Calculated properties

Task: estimate the r2SCAN on HSE06 geometries result for the Ti_Si–H_i center in β-silicon nitride (charge -2, spin 1/2, about Cs symmetry, nucleus: N with 2 Si at 1.62 to 1.67 Å and 1 Ti at 1.98 Å, 1.98 Å from the atom with the most spin, mean of 2 alike).
Answer: ¹⁴N NQCC 1.15 MHz and Voronoi atomic spin population ρ 0.035 electrons